Computed values

Formula & Symmetry & Case & Theory & Remark & Result \\
\hline
Nb2MoTa9C6 & Cm, no. 8 & dopants on nearby sites & CHGNet 0.3.0 (machine-learned potential) & - & energy change ΔE on forming the pair from isolated defects 0.019 eV \\
BiSnCu & F-43m, no. 216 & - & DFT (r2SCAN) & - & mean atomic volume 24.3 A^3/atom \\
ordered Mg0.5Cd0.5Te & R3m, no. 160 & (11-20) surface plane, film thickness 6.9 Å & hybrid DFT (HSE06) & - & γ_surf 0.31 J/m² \\
InAuSb & F-43m, no. 216 & (1 1 0) surface plane, film thickness 7.1 Å & DFT (LDA) & doubtful & electronic density of states near the Fermi level (within about 0.2 eV) 0.465 states/eV per atom \\
Ga2MnS2Se2 & C2, no. 5 & Pb-on-Ga substitution (Pb_Ga) (site 1 of 2), substitution level 1/10 & B3LYP & - & calculated energy of the lowest unoccupied state relative to the highest occupied state 1.301 eV; net magnetic moment of the simulation cell (spin only) 24 μB; highest spin magnetic moment among all atomic sites 4.419 μB \\
Nb6FeSn & Pm-3 & Al substituting for Fe, 1 in 4 & PBEsol+DMFT & - & max. long-lived d moment (PM state) 0.651 μB; maximum short-time (τ = 0) d-shell moment 2.038 μB \\
AlSr2GeAs & P21/m, no. 11 & - & PET-OMAD-S (machine-learned potential) & - & Voigt–Reuss–Hill shear modulus 14.98 GPa; E_VRH 38.73 GPa; polycrystalline Poisson's ratio ν (Hill average) 0.293; longitudinal sound velocity v_l (polycrystalline) 3.552 km s⁻¹; speed of sound (shear waves, polycrystal) 1.924 km s⁻¹; Θ_D (elastic) 208.8 K \\
GaPt6Y & P4/mmm, no. 123 & Sn-on-Ga substitution (Sn_Ga), substitution level 1/4 & DFT (r2SCAN) & - & energy of substitution 0.27 eV \\
TiNiLa2O6 & R-3, no. 148 & (11-20) surface plane, film thickness 11.1 Å & DFT (r2SCAN) & not the ground state & highest spin magnetic moment among all atomic sites 1.655 μB \\
Pd2ZrMg & Fm-3m, no. 225 & (1 1 0) surface plane, film thickness 11.4 Å & rVV10 & - & electronic density of states near the Fermi level (within about 0.2 eV) 0.757 states/eV per atom \\
AgNa2Cl3 & C2/m, no. 12 & Zn-on-Ag substitution (Zn_Ag), substitution level 1/5 & DFT (PBEsol) & doubtful: it relaxed to a cell whose proportions differ from the given one's by over 8% & net magnetic moment of the simulation cell (spin only) 0.925 μB; highest spin magnetic moment among all atomic sites 0.337 μB \\
Hg4PbSe5 & Imm2, no. 44 & - & hybrid DFT (HSE06) & - & calculated minimum direct energy gap 1.252 eV \\